{"formula": "amorphous In-Zn-O with In:Zn = 2:1", "case": "O atom (bonded to 3 In and 1 Zn; 2.68 Å from the defect) at an O vacancy holding one H (charge -1; as H on metal; the missing O was bonded to 3 In; nearest metals In at 1.9 Å, In at 2.0 Å, In at 2.7 Å, Zn at 3.0 Å and Zn at 3.1 Å)", "xc": "r2SCAN", "remark": "such values missed their lab check; a learned potential made the glass; it may ionize in a larger cell; metals trap two of the electrons, and in HSE06 such forms are almost never as stable as charge +1", "oxygen-17 quadrupolar coupling C_Q [MHz]": 1.64, "electric field gradient asymmetry parameter": 0.73}
{"formula": "Al3Hf", "sg": "I4/mmm", "case": "self-supporting film (orientation (101), thickness 1.16 nm), D0₂₂ structure, 13 atomic layers, Al-terminated on both faces with the cut 0.90 Å above the next Al layer, 300 K, current along [010]", "xc": "r2SCAN", "remark": "not checked against measurements; partly reconstructed from the ideal cut", "G_ball/W [G₀/nm]": 5.76, "Sharvin conductance per unit area [×10¹⁵ S/m²]": 0.383, "ballistic G/A as a fraction of the bulk value": 0.735, "conductivity relative to bulk at the same constant relaxation time": 0.617}
{"formula": "clean Mo(110) surface", "case": "O atom (bonded to H and Si, and to Mo of the surface) of intact adsorbed SiMe3(OH), θ = 0.89 nm⁻²", "xc": "r2SCAN ΔSCF on r2SCAN+rVV10 geometries", "remark": "its lab check passed, but had no case like this", "O 1s binding energy (referenced to the Fermi level, calibrated to one measured line) [eV]": 532.78}
{"formula": "vacuum-separated HfO2 (-111) slab containing 6 cation layers and constructed from the monoclinic structure (space group P21/c)", "case": "Hf-site Y doping at mid-thickness, 2 Y and 1 vacant O site per 44 Å² of film, uncapped", "xc": "LDA on r2SCAN+rVV10 geometries", "remark": "not checked against measurements", "ΔE_sol (host + bixbyite Y2O3 → doped host + monoclinic HfO2) [eV per Y]": 0.730, "magnitude of the doping-induced change in the vacuum-level step [eV]": 0.47}
{"formula": "Si-O bond breaking by acid hydrolysis (H3O⁺, aqueous) in the Si(OH)2F-OSi(OH)3 cluster model of SiO2", "case": "no extra explicit H2O, [etchant] = 1 M, associative mechanism", "xc": "ωB97M-V/SMD//B3LYP-D4", "remark": "this method missed its lab check; with so few waters the barrier may be far off", "contribution of the gas-phase electronic energy to Δ‡G at T = 25 °C [kJ mol⁻¹]": 100.1, "implicit solvation contribution to the free energy barrier at 25 °C [kJ mol⁻¹]": -7.5, "ZPE part of the Gibbs barrier (25 °C) [kJ mol⁻¹]": -3.0, "thermal enthalpy part of the Gibbs energy barrier at 25 °C [kJ mol⁻¹]": -0.5, "entropy term (-TΔS) of the free energy barrier at 25 °C [kJ mol⁻¹]": 3.0}
{"formula": "Si(110), with one H on each top Si atom", "case": "etch step (*Si)(*SiH)2Si• + CF4(g) → (*Si)(*SiH)2SiF + CF3(g) (the dangling bond taking F from CF4), 1.25 nm² cell", "xc": "r2SCAN+rVV10", "length of the newly formed Si–F bond in the product [angstrom]": 1.62}
{"formula": "β-Si3N4(0001) with 6.0 NH2 and 6.0 NH per nm²", "case": "band of the N-H stretch of hydrogen-bonded NH bonded to two Si (one mode per cell) at the reacting site after the step N-H* + HfI4 → N-HfI3* + HI, 1.5 nm² cell", "xc": "r2SCAN+rVV10", "remark": "such values missed their lab check in r2SCAN+rVV10; the product may have lower forms", "harmonic frequency [cm⁻¹]": 3105, "ω_harm (D in place of H) [cm⁻¹]": 2273}
{"formula": "baddeleyite-type HfO2", "case": "complex of sulfur incorporated on the oxygen sublattice and sulfur incorporated on the oxygen sublattice (S_O–S_O), charge -1, spin 1/2, on the O site with 3 Hf at a mean 2.08 Å and the O site with 3 Hf at a mean 2.08 Å, about C1 symmetry, nucleus: Hf with 7 O at 2.07 to 2.29 Å, 3.09 Å from the atom with the most spin", "xc": "HSE06", "atomic spin population (Voronoi partitioning) [electrons]": 0.198, "PAW-sphere s spin population of the atom [electrons]": 0.001, "local p-channel spin population (PAW-sphere projection) [electrons]": 0.003, "d-projected spin magnetization within the atom's PAW sphere [electrons]": 0.168}
{"formula": "wurtzite AlN", "sg": "P63mc", "case": "complex of magnesium incorporated on the aluminum sublattice and an aluminum vacancy (Mg_Al–V_Al), total magnetization (μB): 2 for q = -2, 1 for q = -3", "xc": "HISS", "remark": "the pair isn't bound at some charges; such values missed their lab check", "Franck–Condon energy E_FC in final charge state -2, from the ground-state geometry of initial charge state -3 [eV]": 0.88, "Huang–Rhys factor S for relaxation in charge state -2 from the geometry of charge state -3": 13, "effective phonon energy ħΩ in charge state -2, along the -2/-3 configuration coordinate [meV]": 59, "Franck–Condon energy E_FC in final charge state -3, from the ground-state geometry of initial charge state -2 [eV]": 0.91, "Huang–Rhys factor S for relaxation in charge state -3 from the geometry of charge state -2": 13, "effective phonon energy ħΩ in charge state -3, along the -2/-3 configuration coordinate [meV]": 63}
{"formula": "RhAl", "sg": "Pm-3m", "case": "self-supporting film (orientation (111), thickness 0.43 nm), 5 atomic layers, Al-terminated on both sides, T = 300 K, transport along [10-1]", "xc": "PBEsol + non-self-consistent spin-orbit coupling on rescaled r2SCAN geometries", "remark": "not checked against measurements", "Sharvin conductance per width G_Sh/W at a Fermi-level offset of -0.2 eV [G₀/nm]": 6.09, "Sharvin conductance per width G_Sh/W at a Fermi-level offset of -0.1 eV [G₀/nm]": 4.48, "Sharvin conductance per width G_Sh/W at a Fermi-level offset of +0.1 eV [G₀/nm]": 3.71, "Sharvin conductance per width G_Sh/W at a Fermi-level offset of +0.2 eV [G₀/nm]": 3.04}
{"formula": "clean GaN(10-10) slab", "case": "surface N atom (bonded to 3 Ga, and to Si of the adsorbate; level with the adsorbate-free surface's top heavy atom) beside intact adsorbed SiF4, θ = 1.01 nm⁻²", "xc": "r2SCAN on r2SCAN+rVV10 geometries", "remark": "partly dissociated, with a bond stretched by over 18%", "ground-state q_Bader(N) [e]": -1.86, "N Bader charge (core-hole state, incl. hole charge) [e]": -1.48}
{"formula": "ZrSiO4", "sg": "I41/amd", "case": "complex of fluorine incorporated on the oxygen sublattice and nitrogen incorporated on the oxygen sublattice (F_O–N_O), charge -1, spin 1/2, about Cs symmetry, nucleus: O with 1 Si at 1.62 Å and 2 Zr at 2.14 to 2.27 Å, 2.27 Å from the atom with the most spin", "xc": "r2SCAN on HSE06 geometries", "remark": "this charge is never the stable one", "e²qQ/h for ¹⁷O [MHz]": -2.92, "atomic spin population (Voronoi partitioning) [electrons]": 0.007}
{"formula": "reaction ZrCp2Cl2* + SiI3* → ZrCp2Cl* + SiClI3* on Si-terminated ZrSi2(021) (axes c < a < b)", "xc": "optB88-vdW//rev-vdW-DF2", "remark": "this method puts whole depositions too far uphill", "reaction energy for separately adsorbed reactants and products [eV]": 1.27}
{"formula": "C-type Y2O3", "case": "complex of germanium incorporated on the yttrium sublattice and silicon incorporated on the yttrium sublattice (Ge_Y–Si_Y), charge -2, on the Y site with 6 O at 2.25 to 2.33 Å, atom: Si with 3 O at 1.65 to 1.70 Å and 1 Ge at 2.58 Å, part of the defect", "xc": "PBEsol ΔSCF on r2SCAN geometries", "remark": "such values missed their lab check; the frozen core may make Si's shifts 10 to 20% too large", "Si 2p core-level shift with respect to Si_Y in the +1 charge state [eV]": -1.69}
{"formula": "gaseous TeCl(NEt2)", "case": "name: chloro(diethylamido)tellurium", "xc": "binary-encounter-Bethe (BEB) theory on G0W0 levels//ωB97X-D3(BJ)", "remark": "not checked against measurements", "σ_ion (total, electron impact, 70 eV) [Å²]": 23.2, "σ_ion (total, electron impact, 100 eV) [Å²]": 22.1, "σ_ion (total, electron impact, 200 eV) [Å²]": 17.0, "σ_ion (total, electron impact, 500 eV) [Å²]": 9.71, "σ_ion (total, electron impact, 1000 eV) [Å²]": 5.82}
{"formula": "clean bixbyite In2O3(111) surface", "case": "surface In atom (bonded to 4 O, and to F of the adsorbate; 0.8 Å below the adsorbate-free surface's top heavy atom; one of 2 alike) beside reacted NF3 (split into NO (with O from the slab, on O) and 3 × F (on In)), θ = 0.56 nm⁻²", "xc": "HSE06 ΔSCF on r2SCAN+rVV10 geometries", "remark": "its lab check passed, but had no case like this; other products may be lower", "In 3d5/2 binding energy shift relative to the substrate peak [eV]": 0.38}
{"formula": "amorphous In-Zn oxide (In:Zn = 5:1)", "case": "O atom (bonded to 3 In at 2.05 to 2.16 Å), defect-free, quenched sample 5", "xc": "r2SCAN with semicore states", "remark": "such values missed their lab check; a learned potential made the glass", "oxygen-17 quadrupolar coupling C_Q [MHz]": 3.78}
{"formula": "CH3CH(CH3)OH(ads) → CH3C(CH3)OH(ads) + H(ads) on Ru(0001) with 0.6 nm⁻² of preadsorbed para-cymene", "case": "1.59 nm² cell, cymene: p-cymene", "xc": "harmonic transition-state theory on rev-vdW-DF2", "remark": "this method missed its lab check on clean surfaces' barriers; any barrier to entering the layer is left out; may be too fast, as any rise to the separated fragments isn't counted", "decadic logarithm of the reactive sticking coefficient at 300 °C in the absence of blocking by the layer": -3.5}
{"formula": "Ru substituting for Si at the coincidence interface of tetragonal WSi2(110) with Ti-terminated TiN(111)", "case": "one solute atom per 0.71 nm², matched at 4:9 surface cells, rotated by 0.2°, TiN strained by 1.2% and 0.4%", "xc": "r2SCAN", "remark": "not checked against measurements; an idealized interface, with no sites tried inside the TiN; the conductor would break within itself first", "impurity segregation energy to the cleaved TiN face from substitutional solution in bulk WSi2 (negative favours segregation) [eV]": -1.70}
{"formula": "amorphous In-Zn-O with In:Zn = 1:1", "case": "O atom (bonded to 3 In and 1 Zn; 3.05 Å from the defect) at an O vacancy holding one H (charge +1; as H on metal; the missing O was bonded to 3 In; nearest metals In at 1.9 Å, In at 2.3 Å, In at 2.6 Å, Zn at 3.3 Å and Zn at 3.3 Å)", "xc": "r2SCAN", "remark": "not checked against measurements; a learned potential made the glass; includes a lasting rearrangement of the glass; without the cell's charged background, about 0.2 eV higher per unit of positive charge; with the core hole its sign may differ", "O 1s XPS binding energy shift (initial-state approximation) referenced to the mean of all O sites in the defect-free film [eV]": 0.17, "O 1s binding energy shift without final-state effects, relative to the same atom in the absence of the defect [eV]": -0.12}
{"formula": "the aqueous equilibrium [Co(H2O)6]²⁺ + C7H3NO4²⁻ ⇌ [Co(C7H3NO4)(H2O)3] + 3 H2O", "case": "ligand, in any protonation state: dipicolinate", "xc": "PBE0-D3(BJ)/SMD//B3LYP-D4 with 12 explicit outer waters", "remark": "the same calculation in ωB97M-V/SMD missed its lab check; the method's mean absolute error on like measurements is 3.3 log units; a structure keeps a stray imaginary mode", "log10 of the complex formation constant at 25 °C": 12.3}
{"formula": "monoclinic ZrO2", "case": "complex of yttrium incorporated on the zirconium sublattice and yttrium incorporated on the zirconium sublattice (Y_Zr–Y_Zr), charge -1, spin 1/2, about C1 symmetry, nucleus: O with 1 Zr at 2.12 Å and 2 Y at 2.27 to 2.34 Å, with the most spin", "xc": "HSE06", "remark": "this charge is never the stable one", "smallest-magnitude principal value of the ¹⁷O hyperfine tensor [MHz]": 83.3, "intermediate-magnitude principal value of the ¹⁷O hyperfine tensor [MHz]": 83.4, "¹⁷O principal hyperfine coupling constant (largest in magnitude) [MHz]": -288, "core correction A_1c to the ¹⁷O Fermi-contact hyperfine coupling [MHz]": 104}
{"formula": "Si42C10O64 model of amorphous silicon oxycarbide containing 9 at.% carbon and no hydrogen", "case": "reaction Si-C + HCl → Si-Cl + H-C of one molecule with one Si-C bond, one site selected for low TS energy, d(Si–C) = 1.88 Å, attacked Si with 2 O and 2 C neighbors, leaving C with 4 Si, ∠Si–C–Si = 87°, 109°, 139° from the attacked bond", "xc": "r2SCAN+rVV10", "remark": "this method missed its lab check on reaction energies; the glass is a bond-switching model", "reaction energy ΔE referenced to the isolated molecule and the bare glass, negative if favorable [eV]": 0.80}
{"formula": "reaction RuCp2* → Ru(cyclo[CCHCHCHCH])(Cp)* + H* on Al-terminated RuAl(100) precovered with 14.9 Al per nm²", "case": "1.61 nm² surface supercell", "xc": "optB88-vdW//rev-vdW-DF2", "remark": "the same calculation in rev-vdW-DF2 missed its lab check on clean surfaces' barriers; the layer is metastable; DFT didn't follow the whole path; it binds differently on the clean surface", "E_TS(covered) − E_TS(clean), both relative to the gas phase [eV]": -0.13}
{"formula": "amorphous Ga2O3 (a-Ga2O3)", "case": "O atom (bonded to 3 Ga; 3.52 Å from the defect) at interstitial H (charge +1; as a hydroxyl; nearest metals Ga at 2.4 Å, Ga at 2.5 Å, Ga at 2.8 Å, Ga at 3.0 Å and Ga at 3.1 Å)", "xc": "HSE06 on r2SCAN geometries", "remark": "such values missed their lab check; a learned potential made the glass; includes a lasting rearrangement of the glass", "oxygen-17 quadrupolar coupling C_Q [MHz]": 6.19}
{"formula": "gaseous S(NMe2)2⁺", "case": "doublet, cation of: bis(dimethylamido)sulfur", "xc": "ωB97X-D3(BJ)", "minimum center–ligand bond length r(S–N) [angstrom]": 1.597, "largest S–N separation between centre and ligand [angstrom]": 1.658, "N–S–N interatomic angle [deg]": 108}
{"formula": "NbC", "sg": "Fm-3m", "case": "platinum diffusion via vacancies, substitutional on the Nb site, paired with V_Nb", "xc": "optB86b-vdW on r2SCAN geometries", "remark": "the same calculation in r2SCAN missed its lab check", "extrinsic diffusion activation energy (fixed vacancy concentration) [eV]": 3.53}
{"formula": "Ga2Al≡N• dangling-bond center near the Al2O3/Al0.25Ga0.75N(0001) interface", "case": "1.1 Å into the Al0.25Ga0.75N from interface 2, the N face, (000-1), of Al0.25Ga0.75N against Al2O3, total charge 0, reaction: N-H → bare N + H on a nearby anion", "xc": "HISS", "remark": "one path at one site in one model; not checked against measurements", "barrier for the forward reaction [eV]": 2.28, "E_TS − E_FS [eV]": 0.12, "energy of reaction (final minus initial state) [eV]": 2.16}
{"formula": "Si-terminated C49-TiSi2(021) surface with one Si atom 0.3 Å below it replaced by Ru", "case": "axis setting a < c < b", "xc": "BEEF-vdW on rescaled rev-vdW-DF2 geometries", "remark": "the same calculation in rev-vdW-DF2 missed its lab check on pure metals; the real surface would probably be partly covered by its own adatoms", "Ru_Si defect formation energy with chemical potentials from solid Ru and solid Si [eV]": 0.59, "segregation energy E_seg with respect to the same type of site at a depth of 5.1 Å (negative if this site is favoured) [eV]": -0.18}
{"formula": "amorphous In-Ga-O with In:Ga = 1:2", "case": "O atom (bonded to 3 Ga; 3.06 Å from the defect) at interstitial H (charge -1; as a hydroxyl; nearest metals Ga at 2.4 Å, Ga at 2.5 Å, Ga at 2.5 Å, In at 2.9 Å and Ga at 3.2 Å)", "xc": "LAK on r2SCAN geometries", "remark": "such values missed their lab check; a learned potential made the glass; metals trap two of the electrons, and in HSE06 such forms are almost never as stable as charge +1", "oxygen-17 quadrupolar coupling C_Q [MHz]": 5.12}
{"formula": "InP", "sg": "F-43m", "case": "Ga_P at the P core of the 90° Shockley partial dislocation, Burgers vector 1/6⟨112⟩, line along ⟨110⟩, glide plane (111), core structure: glide set, with the double-period reconstruction, one defect per 16.7 Å of line", "xc": "r2SCAN", "remark": "not checked against measurements", "-1/-2 charge-state transition energy at the dislocation core, referenced to the bulk valence band edge [eV]": 0.73, "bulk defect level (+1/0) above E_v [eV]": 0.26, "bulk defect level (0/-1) above E_v [eV]": 0.54, "bulk defect level (-1/-2) above E_v [eV]": 0.87}
{"formula": "neodymium-doped HfO2, antipolar orthorhombic phase (Pbca), 6.25% of cation sites doped, 1.56% of oxygen sites vacant as compensation", "case": "Hf30Nd2O63 SQS supercell, one configuration, matched to the polar phase's (111) plane at +2% biaxial strain, own lowest-energy orientation", "xc": "HSE06 on r2SCAN+rVV10 geometries", "remark": "not checked against measurements", "relative energy (polar Pca2_1 film = 0) [meV per formula unit]": -13.5}